## bare Co(0001) surface, reaction Ru(EtCp)(dmpd) → C14H19Ru* + H* (by C-H scission; Ru(EtCp)(dmpd) = (2,4-dimethylpentadienyl)(ethylcyclopentadienyl)ruthenium), 0.84 nm² surface unit cell
r2SCAN+rVV10 results
remark: this method missed its lab check on barriers; a lower, reacted state exists; crowded by its periodic images; the saddle may be that of another motion
activation barrier (from the adsorbed state): 0.57 eV

## clean Cu(111) vs. SiOCH modelled as methylated a-SiO₂ with 2.8 Si-CH₃/nm² and 1.4 OH/nm², initial uptake of dicarbonyl(cyclopentadienyl)cobalt with no inhibitor, 10 Pa precursor partial pressure
transition-state theory on optB88-vdW//r2SCAN+rVV10 (no better than guessing on published processes) results
remark: r2SCAN+rVV10 missed its lab check on sticking probabilities; first steps on ideal surfaces, not a film's selectivity; one patch of a glass that a learned potential made; the limits are for a further step that takes 1 s or no time; the slab may have a lower form; this approach missed its lab check on selectivity; uptake on Cu(111) may be too high
lower limit of log10 of the uptake rate on Cu(111) over that on SiOCH (150 °C): 10.1
lower limit of log10 of the uptake rate on Cu(111) over that on SiOCH (350 °C): 3.9
upper limit of log10 of the uptake rate on Cu(111) over that on SiOCH (150 °C): 15.0
upper limit of log10 of the uptake rate on Cu(111) over that on SiOCH (350 °C): 11.0

## hydroxylated monoclinic ZrO₂(1̄11) with 4.5 bridging OH nm⁻², reaction O-H* + MoO2Cl2 → O-MoO2Cl* + HCl at a full inhibitor layer of (dimethylamino)trimethylsilane (bound by SiMe3(NMe2) + H* → SiC3H9* + C2H7N; 3.0 per nm²), surface cell area 1.33 nm², p = 10 Pa
transition-state theory on rev-vdW-DF2//r2SCAN+rVV10 results
remark: not checked against measurements; from a constrained structure, not a true saddle; the top may be a constrained point on the way into the layer; with estimated vibrations
log10 of the rate constant of the reaction from the adsorbed state in s⁻¹ (400 °C): 1.2

## a-SiO₂ (4.1 OH/nm²), reaction Ru(tmm)(CO)3 → Ru(tmm)(CO)2* + CO (Ru(tmm)(CO)3 = tricarbonyl(trimethylenemethane)ruthenium) at a full inhibitor layer of phenylphosphonic acid (bound by PhPO3H2 + OH* → PC6H6O3* + H2O; 3.4 per nm²), less one molecule per cell,, 1.45 nm² surface unit cell
HSE06-D3(BJ)//r2SCAN+rVV10 results
remark: not checked against measurements; one patch of a glass that a learned potential made; the slab has a lower form
reaction energy (from the separated reactants to the adsorbed products): 1.92 eV